[DD-r2SCAN + one-dimensional multiphonon theory with HSE06 coupling] diamond cubic Si (space group Fd-3m), interstitial Mn, net spin 5 μB at charge +2 and 4 μB at charge +1 (remark: other routes probably dominate; such values missed their lab check badly, and real capture can be far faster): direct nonradiative multiphonon hole capture cross section at T = 300 K, initial charge state +1 = 6.6e-18 cm²
[DD-r2SCAN + one-dimensional multiphonon theory with HSE06 coupling] beta-SiC, nickel substituting for silicon (NiSi), total spin moment of 2 μB in the 0 charge state and 3 μB in the -1 charge state (remark: other routes probably dominate; such values missed their lab check badly, and real capture can be far faster): direct non-radiative multiphonon capture cross-section for electrons at 300 K, defect initially in charge state 0 = 3.1e-22 cm²
[HSE06 + one-dimensional multiphonon theory] monoclinic Ga2O3, tellurium substituting for oxygen (TeO), O site with 3 Ga ligands, mean bond length 1.91 Å, net spin moment 0 μB when the charge is +2 and 1 μB when it is +1 (remark: a lower electronic state was found; one charge is never the lowest (negative U); one vibration describes it poorly; the host also self-traps holes; the repulsion is overstated; depends on where the coupling is taken; such values missed their lab check badly, and real capture can be far faster): direct nonradiative multiphonon hole capture cross section at T = 300 K, initial charge state +1 = 1e-20 cm², direct nonradiative multiphonon hole capture cross section at T = 150 K, initial charge state +1 = 2.6e-22 cm², direct nonradiative multiphonon hole capture cross section at T = 450 K, initial charge state +1 = 7.1e-20 cm², hole trapping coefficient at 300 K via direct multiphonon emission, trap charge state +1 prior to capture = 6.2e-14 cm³/s, Ea(σp) near 300 K, q = +1 before capture = 0.13 eV
[HSE06 + one-dimensional multiphonon theory] monoclinic HfO2, phosphorus substituting for hafnium (PHf), total spin moment of 1 μB in the 0 charge state and 0 μB in the -1 charge state (remark: one charge is never the lowest (negative U); the host also self-traps holes; other routes probably dominate; such values missed their lab check badly, and real capture can be far faster): direct nonradiative multiphonon hole capture cross section at T = 300 K, initial charge state -1 = 2e-18 cm², direct nonradiative multiphonon hole capture cross section at T = 150 K, initial charge state -1 = 9.8e-19 cm², direct nonradiative multiphonon hole capture cross section at T = 450 K, initial charge state -1 = 7e-18 cm², hole trapping coefficient at 300 K via direct multiphonon emission, trap charge state -1 prior to capture = 1.3e-11 cm³/s, Ea(σp) near 300 K, q = -1 before capture = 0.06 eV
[DD-r2SCAN + one-dimensional multiphonon theory with HSE06 coupling] InGaZnO4 (space group #10), fluorine in an interstitial position (F_i), ordered-cation model, N↑ − N↓ equivalent to 1 μB at q = 0 and 0 μB at q = -1 (remark: the carrier changes its orbital on the way; one vibration describes it poorly; other routes probably dominate; such values missed their lab check badly, and real capture can be far faster): direct non-radiative multiphonon capture cross-section for electrons at 300 K, defect initially in charge state 0 = 1.7e-17 cm²
[HISS + one-dimensional multiphonon theory with HSE06 coupling] wurtzite GaN (space group #186), tungsten in an interstitial position (W_i), M_tot = 0 μ_B at q = +4, M_tot = 1 μ_B at q = +3, metastable state at q = +3 (remark: the carrier changes its orbital on the way; the repulsion is overstated; such values missed their lab check badly, and real capture can be far faster): direct nonradiative multiphonon hole capture cross section at T = 300 K, initial charge state +3 = 7.1e-24 cm²
[HSE06 + one-dimensional multiphonon theory] low quartz (SiO2), nitrogen in an interstitial position (N_i), total spin moment of 1 μB in the 0 charge state and 0 μB in the -1 charge state (remark: depends on where the coupling is taken; such values missed their lab check badly, and real capture can be far faster): direct non-radiative multiphonon capture cross-section for electrons at 300 K, defect initially in charge state 0 = 1.4e-16 cm², direct non-radiative multiphonon capture cross-section for electrons at 150 K, defect initially in charge state 0 = 1.2e-16 cm², direct non-radiative multiphonon capture cross-section for electrons at 450 K, defect initially in charge state 0 = 1.9e-16 cm², nonradiative electron capture coefficient at 300 K, direct multiphonon emission, for a center initially in charge state 0 = 2.4e-09 cm³/s, local Arrhenius activation energy of the electron-capture cross-section σn at about 300 K, trap charge 0 before capture = 0.02 eV
[HISS + one-dimensional multiphonon theory with HSE06 coupling] beta-Si3N4, sulfur substituting for nitrogen (SN), N site with 3 Si ligands, mean bond length 1.73 Å, net spin moment 0 μB when the charge is +1 and 1 μB when it is 0 (remark: one charge is never the lowest (negative U); one vibration describes it poorly; such values missed their lab check badly, and real capture can be far faster): direct nonradiative multiphonon hole capture cross section at T = 300 K, initial charge state 0 = 3.4e-23 cm²
[HISS + one-dimensional multiphonon theory with HSE06 coupling] monoclinic ZrO2 (space group P21/c), Rh on Zr's site, net spin 0 μB at charge -1 and 1 μB at charge -2 (remark: one charge is never the lowest (negative U); such values missed their lab check badly, and real capture can be far faster): direct non-radiative multiphonon capture cross-section for electrons at 300 K, defect initially in charge state -1 = 3.6e-17 cm²
[HISS + one-dimensional multiphonon theory with HSE06 coupling] wurtzite AlN (space group P63mc), interstitial H, net spin 1 μB at charge 0 and 0 μB at charge -1 (remark: one charge is never the lowest (negative U); other routes probably dominate; such values missed their lab check badly, and real capture can be far faster): direct nonradiative multiphonon hole capture cross section at T = 300 K, initial charge state -1 = 5.7e-20 cm²